Calculated properties

r²SCAN+rVV10 gives the band of the antisymmetric Mo-F stretch of F bonded to Mo (one mode per cell) at the reacting site after the step MoF6 → MoF5* + F* on clean alpha-Al2O3 (0001) (1.4 nm² cell) (remark: not checked against measurements; the product may have lower forms; less sure, as it couples to atoms that were held) an IR intensity per cell from the dynamic dipole normal to the surface of 0.0 km/mol. optB88-vdW//rev-vdW-DF2 predicts that the reaction Al(N(CH3)2)3* → Al(N(CH3)2)2* + N(CH3)2* on Al/Cu-terminated η2-CuAl(001) (axes b < c < a) (remark: this method puts whole depositions too far uphill) has a Δ_rE for separately adsorbed species of -0.31 eV. HSE06 ΔSCF on r²SCAN+rVV10 geometries gives a Cl atom (bonded to Hf, and to La of the surface) of intact adsorbed HfCl4 on hydroxylated hexagonal La2O3(0001), with 10.0 OH per nm² (coverage 0.83 per nm²) (remark: not checked against measurements; one of several forms of this termination; the surface is metastable, as it has a lower form; a bond of the surface opens; a little less sure, as it converged slowly) a Cl 2p3/2 BE shift (reference: Cl attached to Hf in HfCl4 vapor) of -3.74 eV. G0W0@ωB97X-D3(BJ)//ωB97X-D3(BJ) predicts that gaseous MoH(CO)5 (name: pentacarbonylhydridomolybdenum) (remark: not checked against measurements) has a negative of the energy of occupied level 13 relative to vacuum, counted from the highest, degenerate levels grouped of 19.1 eV, a negative of the energy of occupied level 14 relative to vacuum, counted from the highest, degenerate levels grouped of 19.5 eV and a negative of the energy of occupied level 15 relative to vacuum, counted from the highest, degenerate levels grouped of 35.1 eV. HISS gives an O vacancy near the interface of Al2O3 on Al0.25Ga0.75N(0001) (1.1 Å into the amorphous Al2O3 from interface 2, the N face, (000-1), of Al0.25Ga0.75N against Al2O3, total charge +2, reaction: among the atoms of H in the O vacancy + H on a nearby anion, a step that breaks Al-O, Al-O, O-Al and O-H and forms O-H) (remark: one path at one site in one model; not checked against measurements) an E_FS − E_IS of -0.46 eV. harmonic transition-state theory on optB88-vdW//rev-vdW-DF2 predicts that the surface reaction cyclo[CCH2CHCHCCH2CHCH](ads) → cyclo[CCH2CHCHCCHCHCH](ads) + H(ads) on Rh(100) (remark: the same calculation in rev-vdW-DF2 missed its lab check on barriers) has a 200 °C forward rate constant, log10(k/s⁻¹) of 7.8, a 300 °C forward rate constant, log10(k/s⁻¹) of 8.7, a 400 °C forward rate constant, log10(k/s⁻¹) of 9.4 and a log10(k_rev/s⁻¹) at 300 °C, per site at unit coverages of 6.9. r²SCAN on HSE06 geometries gives the Si-O pair (Si_Zr–O_i) in m-ZrO2 (charge -1, spin 1/2, about C1 symmetry, nucleus: Zr with 8 O at 2.07 to 2.40 Å, 2.26 Å from the atom with the most spin) (remark: this charge is never the stable one) a ⁹¹Zr nuclear quadrupole coupling constant (NQCC) of 19.3 MHz and an atomic spin population (Voronoi partitioning) of -0.010 electrons. HSE06-D3(BJ)//r²SCAN+rVV10 with a ωB97M-V cluster correction predicts that the reaction O-SiH2(NHtBu)* + HCOOH → O-SiH2(O2CH)* + tBuNH2 (co-reactant's ligand exchange; following O-H* + SiH2(NHtBu)2 → O-SiH2(NHtBu)* + tBuNH2; the grafted Si is bonded to one O of the surface) on α-cristobalite SiO2(101) with a single-silanol surface concentration of 4.9 × 10¹⁴ cm⁻² (1.63 nm² cell) (remark: not checked against measurements; the by-product is still bonded) has a pre-desorption reaction energy E_rxn (vs. separated reactants) of -0.37 eV and an E_des of the gas-phase product of 0.38 eV. RPBE//rev-vdW-DF2 gives the reaction CH3OH* → CH3O* + H* on Ru(10-15) precovered with 8.9 CO per nm² (1.35 nm² cell) (remark: the layer rearranges into a higher form than its reference, and a lower one may exist; the search may have missed a lower arrangement of the layer; any barrier to entering the layer is left out) a transition-state energy relative to the gas-phase reactant of 0.88 eV. r2SCAN gives an In atom (bonded to 6 O; 3.67 Å from the defect) at interstitial H (charge +1; as a hydroxyl; nearest metals In at 2.6 Å, In at 2.7 Å, In at 2.8 Å, In at 2.9 Å and In at 3.0 Å) in amorphous In-Zn oxide (In:Zn = 2:1) (remark: not checked against measurements; a learned potential made the glass; without the cell's charged background, about 0.2 eV higher per unit of positive charge; with the core hole its sign may differ) an initial-state ΔBE(In 1s) vs. the In mean in the defect-free film of 0.20 eV and a change in the atom's initial-state In 1s binding energy on introducing the defect of 0.03 eV. optB88-vdW//rev-vdW-DF2 gives SiH2I adsorbed on the silicon-terminated (112) face of tetragonal WSi2 already covered with 6.4 bromine atoms per square nanometer (1.24 nm² cell) (remark: the same calculation in rev-vdW-DF2 missed its lab check on clean surfaces; the surface itself rearranges; the layer rearranges into a higher form than its reference, and a lower one may exist; the layer has a lower arrangement that the search missed) an energy of formation from SiH4(g), HI(g) and H2(g) of -0.60 eV. RPBE//rev-vdW-DF2 gives MoOF4* dissociation to MoF4* + O* on Zn/Mo(110) with 14.3 Zn atoms/nm² (1.12 nm² cell) (remark: DFT didn't follow the whole path; it binds differently on the clean surface) a change in transition-state energy from the clean surface, with both energies relative to the gas of 3.48 eV. ωB97M-V/SMD//B3LYP-D4 predicts that the transition state of the first step of aqueous silicon–nitrogen bond cleavage by HF in the silicon nitride model compound SiF3–NHSiH3 (6 further explicit waters, etchant at 1 mol/L, associative path; at this point: Si-F forms and H transfer) has a Wiberg bond index (WBI) for the Si-N bond to the departing group of 0.84, a central Si atomic charge (IAO) of 2.06 e, an IAO-derived partial atomic charge on the N being displaced of -1.22 e and a Si-F Wiberg bond order (forming bond) of 0.04. HSE06 on r²SCAN geometries gives an In atom (bonded to 6 O at 2.06 to 2.64 Å) in amorphous-phase In2O3 (defect-free, quenched sample 5) (remark: such values missed their lab check, which had only other elements; a learned potential made the glass) a ¹¹⁵In C_Q of -370 MHz. r2SCAN predicts that a Ga atom (bonded to 5 O; to 4 O without the defect; 2.60 Å from the defect) at interstitial H (charge -1; as a hydroxyl; nearest metals Ga at 2.4 Å, Ga at 2.5 Å, Ga at 2.6 Å, Ga at 2.6 Å and Ga at 2.9 Å) in amorphous gallium-zinc oxide (5:1 Ga:Zn) (remark: such values missed their lab check; a learned potential made the glass; metals trap two of the electrons; includes a lasting rearrangement of the glass) has a ⁷¹Ga quadrupolar coupling constant C_Q of 24.5 MHz and an asymmetry parameter η of the electric field gradient tensor of 0.79. r²SCAN+rVV10 gives a 5-atom Fe cluster on bare β-Si3N4(0001) (lowest form found, unreacted with the surface) (remark: this method missed its lab check; an atom lies within the surface; the surface is metastable, as it has a lower form) an energy cost of splitting off one atom as an isolated adatom of -1.43 eV. r²SCAN on HSE06 geometries predicts that the Al-Lu pair (Al_Hf–Lu_Hf) in monoclinic HfO2 (charge -1, spin 1/2, about C1 symmetry, nucleus: O with 3 Hf at 2.10 to 2.15 Å and 1 O at 2.18 Å, 2.18 Å from the atom with the most spin) (remark: this charge is never the stable one; in a test radical the isotropic part was over 25% off the all-electron value) has a ¹⁷O isotropic hyperfine coupling constant of -87.2 MHz and an axial component of the ¹⁷O hyperfine tensor, (A∥ − A_iso)/2 of -66.9 MHz. B2GP-PLYP-D3(BJ)//ωB97X-D3(BJ) predicts that the gas-phase ion-pair formation e⁻ + Ti(C5Me5)H3 → TiH3⁻ + C5Me5⁺ + e⁻ (remark: not checked against measurements) has a thermodynamic energy threshold E_thr at 0 K of 9.89 eV. HSE06 on r²SCAN geometries predicts that a Ga atom (bonded to 4 O at 1.82 to 1.86 Å) in amorphous Ga-Zn oxide (Ga:Zn = 1:1) (defect-free, quenched sample 7) (remark: such values missed their lab check; a learned potential made the glass) has a ⁷¹Ga quadrupolar coupling constant C_Q of 7.7 MHz. r2SCAN predicts that Ce on Ba's site in tetragonal BaTiO3 (P4mm) (remark: the perfect host is probably unstable at 0 K; the spin is unsure) has a no. of unpaired electrons for defect charge +2 of 0.0, a no. of unpaired electrons for defect charge +1 of 1 and a local magnetic moment on the Ce atom in charge state +1, within its PAW sphere of 0.94 μB. r2SCAN predicts that an extra N atom in amorphous TiSi (in one cell, at the most stable site, with nearby atoms Si 1.86, Ti 2.00, Ti 2.09, Ti 2.14, Ti 2.17, Ti 2.45 Å away) (remark: a learned potential made the glass) has an ω_min of the three N vibrational modes in the frozen-host approximation of 357 cm-1, a frequency of the second-lowest of the three nitrogen vibrational modes with the host held fixed of 524 cm-1 and a frequency of the highest of three localized N vibrations with the host held fixed of 575 cm-1. LC-ωPBE-D3(BJ)/SMD//B3LYP-D4 gives the aqueous oxidation of the Si-Si bond of Si(BH3⁻)(SiH3)(OH)-SiH3 (a cluster model of silicon with boron) by peracetic acid (3 further explicit waters, etchant at 1 mol/L, one-step oxidation) (remark: this method missed its lab check; the change with temperature is unreliable) a log10 of the pseudo-first-order Eyring rate constant per bond in s⁻¹ at 80 °C and 1 mol/L etchant of -5.0. HSE06 gives indium on the arsenic site near the HfO2/indium-terminated InAs(001) interface (1.1 Å into the InAs from interface 2, the lower cation-terminated (001) face of InAs against HfO2, at a site bonded to 4 In) (remark: one site in one model; this method missed its lab check) an isotropic In-115 hyperfine coupling constant of the atom with the largest spin density, charge state -1 of -45.7 MHz. LDA gives polar orthorhombic (Pca21) HfO2 with Ca on 6.25% of the cation sites and W on 6.25% of the cation sites (stress-free, one quasi-random Hf28Ca2W2O64 cell, single domain, axis 1 the long one and 3 along the polarization as counted from fluorite) (remark: not checked against measurements) a piezoelectric coefficient e33 of -1.48 C/m2, a piezoelectric coefficient e31 of -1.44 C/m2, a piezoelectric coefficient e32 of -1.34 C/m2, a piezoelectric coefficient e15 of -0.15 C/m2 and a piezoelectric coefficient e24 of 0.72 C/m2.